LaLuV2O8 [I-4m2, No. 119] by r²SCAN0 (remark: doubtful: it includes the strain energy of another functional's geometry) -> E_mix (ref. LaVO4 and LuVO4, both I41/amd) 29.27 meV/atom